{"compound": "γ-Ti3O5", "method": "r2SCAN+U", "shear modulus G [GPa]": 87, "Young's modulus of elasticity [GPa]": 227}
{"compound": "Ti5Si3", "space_group": "P63/mcm", "system": "(10-12) surface", "method": "r2SCAN meta-GGA", "WF [eV]": 4.08, "expt.": "Ti5Si3 (P63/mcm): work function 3.71 eV"}
{"compound": "Dy2S3", "space_group": "R-3c", "method": "G0W0@r2SCAN", "remark": "4f levels left out", "theoretical G0W0 band gap to which the spectrum is shifted [eV]": 4.08, "theoretical E_g (G0W0) [eV]": 4.08, "expt.": "Dy2S3 (phase not stated): band gap 2.85 eV"}
{"compound": "HfTaMn3Co5Sb5", "space_group": "Imm2", "method": "r2SCAN meta-GGA", "cell volume per atom [Å3/atom]": 17.3}
{"compound": "HgIn2O2IBr2", "space_group": "P-1, #2", "method": "r2SCAN+rVV10", "ρ [g/cm³]": 5.50, "energy relative to competing phases [meV per atom]": 43, "atomization energy per atom [eV atom⁻¹]": 3.18}
{"compound": "Fe3Co9Si4", "space_group": "Pm-3m, #221", "method": "phonons alone in PBEsol, with the spins held in order, at 300 K", "intrinsic (phonon-limited) resistivity ρ at 300 K [μΩ cm]": 9.41, "mean free path of conduction electrons at 300 K limited by lattice vibrations alone [nm]": 13.4}
{"compound": "BiRhTe", "space_group": "P213", "system": "temperature: 600, bands: hse06, doping: 19", "method": "r2SCAN's bands fitted to HSE06's (with spin-orbit coupling)", "band gap (+) or band overlap (−) of the band structure used, in HSE06 with SOC [eV]": 0.27}
{"compound": "KPb2MgZnV3O12", "space_group": "I41/a", "system": "temperature: 300", "method": "r2SCAN+U", "maximum directional κ_L at 300 K from the r2SCAN+U phonon Boltzmann transport equation [W/m-K]": 0.94, "average κ_L at 300 K without isotope scattering (r2SCAN+U, phonon BTE) [W/m-K]": 0.91, "Γ_4ph/Γ_total of heat-carrying phonons at 300 K (r2SCAN+U, BTE) [%]": 19.6, "phonon mean free path at 50% cumulative lattice thermal conductivity at 300 K (BTE, r2SCAN+U) [nm]": 1.1, "a-axis lattice thermal conductivity κ_lat at 300 K (r2SCAN+U, phonon BTE) [W/m-K]": 0.94, "lattice thermal conductivity along the b axis at 300 K (BTE, r2SCAN+U) [W/m-K]": 0.94}
{"compound": "SnTaS3", "space_group": "Pnma", "method": "r2SCAN meta-GGA", "ρ [g/cm³]": 5.83, "energy relative to competing phases [meV per atom]": 63, "atomization energy per atom [eV atom⁻¹]": 4.87, "D(E_F) [per eV per atom]": 0.38}
{"compound": "CuTa4Se8", "space_group": "F-43m, #216", "method": "r2SCAN+rVV10", "formation enthalpy [eV atom⁻¹]": -0.81}
{"compound": "PbZrTiSnO6", "space_group": "R3m", "method": "r2SCAN meta-GGA", "cell volume per atom [Å3/atom]": 13.6}
{"compound": "Ta2N", "space_group": "P63/mmc", "method": "r2SCAN meta-GGA", "formation enthalpy [eV atom⁻¹]": -0.79, "expt.": "Ta2N (hexagonal L'3, P63/mmc): formation enthalpy -64.7 kcal/mol (298 K)"}
{"compound": "Os15PdSi16", "space_group": "R3, #146", "method": "r2SCAN meta-GGA", "cell volume per atom [Å3/atom]": 13.5}
{"compound": "In2BiSe", "space_group": "I41/amd", "method": "r2SCAN+rVV10", "net magnetization [μ_B/atom]": 0.00}
{"compound": "Cs4BiSb3", "space_group": "P21, #4", "system": "(101) slab", "method": "r2SCAN meta-GGA", "surface formation energy [J m⁻²]": 0.14}
{"compound": "Ni2Al", "space_group": "Fm-3m, #225", "method": "DFT (PBEsol)", "compression modulus [GPa]": 140}
{"compound": "LiMgMn2GeAs", "space_group": "Pmm2, #25", "method": "r2SCAN meta-GGA", "shear modulus G [GPa]": 41, "Young's modulus of elasticity [GPa]": 99}
{"compound": "CuBeGaSe3", "space_group": "Cm, #8", "method": "r2SCAN meta-GGA", "κ_lat along the a axis at 300 K from the phonon Boltzmann equation in r2SCAN [W/m-K]": 10.25, "κ_ph(300 K) parallel to b from the Peierls–Boltzmann equation at the r²SCAN level [W/m-K]": 12.21, "phonon thermal conductivity along the c axis at 300 K from r2SCAN Boltzmann transport calculations [W/m-K]": 9.32, "Λ_50 at 300 K (phonon BTE, r2SCAN) [nm]": 156.9, "κ_L (avg., isotopically pure, 300 K, r2SCAN-BTE) [W/m-K]": 10.88, "fractional four-phonon contribution to the inverse lifetime of heat-carrying phonons at 300 K from Boltzmann transport theory at the r2SCAN level [%]": 11.4}
{"compound": "LuCuTe2", "space_group": "R3m", "method": "r2SCAN meta-GGA", "net magnetization [μ_B/atom]": 0.00}
{"compound": "Bi(OH)Te·2H2O", "space_group": "Cm, #8", "method": "optB86b-vdW", "ρ [g/cm³]": 4.50, "energy relative to competing phases [meV per atom]": 51}
{"compound": "Cu3S4", "space_group": "Fd-3m", "system": "spin-orbit: if heavy", "method": "linear response in r2SCAN", "electron-phonon coupling constant": 0.75}
{"compound": "Zr6In2N", "space_group": "Fm-3m", "method": "r2SCAN meta-GGA", "cell volume per atom [Å3/atom]": 20.3}
{"compound": "LaAlN2", "space_group": "P212121", "method": "DFT (PBEsol)", "theoretical band gap [eV]": 2.20}
{"compound": "Fe7GaAl4", "space_group": "P-3m1, #164", "method": "r2SCAN meta-GGA", "highest magnetic moment on any atom [μ_B]": 2.63, "saturation magnetic polarisation J_s [T]": 1.29, "magnitude of the spin polarisation P at the Fermi energy [%]": 52, "energy of the lowest non-ferromagnetic order relative to the ferromagnetic state [meV per magnetic atom]": 23}